compound, space group, system, theory, remark, result
"hydroxylated α-Al2O3(0001), with 15.3 bridging OH per nm²", -, "reaction O-H* + As(NMe2)3 → O-As(NMe2)2* + HNMe2 (first ligand exchange), A_cell = 1.37 nm²", rev-vdW-DF2//r2SCAN+rVV10, not checked against measurements, reactant adsorption energy (negative if bound) -0.65 eV; E_rxn (non-interacting reactants to non-interacting products) -0.37 eV; energy of the separated products relative to the separated reactants for the best site identified -0.52 eV; ΔE_rxn from separated reactants to products still adsorbed on the surface 0.37 eV
HfSiO4, I41/amd, "La on Hf's site next to interstitial H, charge -1, spin 1/2, about C1 symmetry, nucleus: H with 2 Si at 1.87 to 2.05 Å, 4 O at 1.91 to 2.14 Å and 1 La at 2.62 Å, part of the defect and with the most spin", hybrid DFT (HSE06), this charge is never the stable one, isotropic component of the ¹H hyperfine tensor 1227 MHz; electron–nuclear dipolar coupling A_dip of ¹H (A∥ = A_iso + 2A_dip) 4.19 MHz; net unpaired spin inside the atomic Voronoi polyhedron 0.602 electrons; s-projected spin magnetization within the atom's PAW sphere 0.321 electrons; PAW-sphere p spin population of the atom 0.001 electrons